Computed values

HfCrCN (Imma, orthorhombic); hybrid DFT (HSE06); theoretical band gap 0.00 eV
Al$_{5}$Mn$_{2}$Mo (I4/mmm, tetragonal), -4.5% uniaxial strain along [100], other dimensions held; hybrid DFT (HSE06); theoretical band gap 0.00 eV